P63/mmc CaIn2P2(0001) on Fm-3m CaS(100) by r²SCAN+rVV10 => work of separation 0.661 J/m², shortest distance across 2.64 Å, interface dipole 1.50 eV
tetragonal CuBa2O2Se (#123) by r²SCAN => largest atomic moment 0.47 μB, magnetisation 0.00 T, lead of parallel spins over the best other order -47 meV per magnetic atom
film of Ir3Ge7(110) (Im-3m) on InAs(110) (F-43m) by r²SCAN+rVV10 => shortest distance across 2.42 Å, interface dipole 0.255 eV
rhombohedral Sc4C2S (#166) by r²SCAN => bulk modulus 98 GPa